At the ωB97M-V/SMD//B3LYP-D4 level, the second intermediate (IM2) in the aqueous-phase, NH3-promoted hydrolysis of the Si-N bond of silicon nitride modeled as the cluster Si(NHSiH3)2(NH2)-NHSiH3 (3 further explicit waters, etchant at 1 mol/L, associative path; at this point: adduct) shows a Si-N WBO (bond to leaving group) of 0.70, an intrinsic atomic orbital partial charge on the central silicon atom of 1.70 e, an IAO-derived partial atomic charge on the N being displaced of -1.15 e and a bond order (Wiberg) of the new Si–O linkage of 0.56. According to ωB97M-V/SMD//B3LYP-D4, the third intermediate in the aqueous cleavage of the Si-N bond of SiF3-N(SiH3)2 (a cluster model of silicon nitride) by acid hydrolysis with H3O⁺ (6 further explicit waters, etchant at 1 mol/L, associative path; at this point: adduct) has a Si-N WBO (bond to leaving group) of 0.46, an intrinsic atomic orbital partial charge on the central silicon atom of 1.99 e, an IAO-derived partial atomic charge on the N being displaced of -1.11 e and a bond order (Wiberg) of the new Si–O linkage of 0.71.